Computed values

Cs3SbTe3 (R3m), Ge substituting for Sb, 1 in 4
functional: LDA
net spin moment of the cell: 1 μB
largest spin moment on one atom: 0.324 μB

GaP, Zr-on-Ga substitution, 1 out of 16
functional: PBEsol+SOC
remark: doubtful: the moment doesn't fit the electron count, so bands are partly filled on this k-mesh
net spin moment of the cell: 0.850 μB
largest spin moment on one atom: 0.380 μB
largest orbital moment on one atom, in size: 0.017 μB

LiMnO2 (Fddd), neutral Li-on-Mn antisite, 32-atom cell
functional: r²SCAN+rVV10
net spin moment of the cell: 4 μB
largest spin moment on one atom: 3.366 μB

orthorhombic NaCaClBr₂ (Cmcm), Te-on-Br substitution, 1 out of 12
functional: PBEsol
net spin moment of the cell: 1 μB
largest spin moment on one atom: 0.571 μB

FeAs2O (Pmc21), neutral Cu interstitial, 32-atom cell
functional: GAM
remark: doubtful
net spin moment of the cell: 0.438 μB
largest spin moment on one atom: 3.285 μB

trigonal WMoSe₂Te₂ (P3m1), Bi-on-Te substitution (site 2 of 4), 1 out of 12
functional: rev-vdW-DF2
remark: doubtful
net spin moment of the cell: 0.187 μB
largest spin moment on one atom: 0.026 μB

tetragonal RbLiTe (P4/nmm), neutral H interstitial, simulation box of 48 atoms
functional: PBEsol
net spin moment of the cell: 1 μB
largest spin moment on one atom: 0.485 μB

cubic CoPt₃ (Pm3̄m), Be-on-Co substitution, 1 out of 8
functional: HSE06
remark: doubtful
net spin moment of the cell: 22.52 μB

tetragonal Ga₂SbBi (P4̄m2), neutral Bi vacancy defect, simulation box of 32 atoms
functional: PBEsol
remark: doubtful
net spin moment of the cell: 0.006 μB
largest spin moment on one atom: 0.000 μB

cubic BaZrO3 (Pm-3m), Li substituting for Zr, 1 in 8
functional: r²SCAN-L
remark: doubtful: the moment doesn't fit the electron count, so bands are partly filled on this k-mesh
net spin moment of the cell: 2.72 μB
largest spin moment on one atom: 0.304 μB

tetragonal YCuOSe (P4/nmm), Ni-on-Cu substitution, 1 out of 8
functional: PBEsol+SOC
net spin moment of the cell: 0.943 μB
largest spin moment on one atom: 0.552 μB
largest orbital moment on one atom, in size: 0.066 μB

tetragonal KAgF₄ (I4/mcm), neutral Ag vacancy defect, simulation box of 24 atoms
functional: PBEsol
net spin moment of the cell: 3 μB
largest spin moment on one atom: 0.582 μB

rhombohedral IrAlF₆ (R3̄), Ru-on-Ir substitution, 1 out of 4
functional: PBEsol
net spin moment of the cell: 1 μB
largest spin moment on one atom: 0.692 μB

NiAs-type MgTe (P63/mmc), Rh substituting for Mg, 1 in 18
functional: SCAN+rVV10
net spin moment of the cell: 1 μB
largest spin moment on one atom: 0.769 μB

1T-VTe2 (P-3m1), Ta substituting for V, 1 in 9
functional: HISS
remark: doubtful
net spin moment of the cell: 14.61 μB

trigonal AgAlS₂ (P3m1), As-on-Ag substitution, 1 out of 9
functional: r²SCAN+rVV10
net spin moment of the cell: 2 μB
largest spin moment on one atom: 0.482 μB